First-principles data

crystal, symmetry, theory, "absorption cross section per particle volume (C_abs/V) for a small sphere immersed in water, 400 to 700 nm [μm²/μm³]", "absorption cross section per particle volume (C_abs/V) for a small sphere immersed in water, 700 to 1350 nm [μm²/μm³]"
Co2Ni3, I4/mmm, DFT-r2SCAN, 12, 3.7
Sc4Ni2RuGa, R-3m, DFT-r2SCAN, 15, 9.4
NbW3Mo4, Pmmm, DFT-r2SCAN, 10, 4.1
Mg8Zn, I4/mmm, DFT-r2SCAN, 4.2, 1.1
Fe2Al3, I4/mmm, DFT-r2SCAN, 12, 4.5
BaCa2Ge4, Immm, DFT-r2SCAN, 11, 10
Sr3In2Si2, Immm, DFT-r2SCAN, 12, 5.3
Ag3Mg4F12, Im-3, DFT-r2SCAN, 2.4, 1.2